| formula | space group | method | calculated smallest direct gap [eV] |
|---|---|---|---|
| AsCl3Mg3 | Pm-3m | HSE | 3.16 |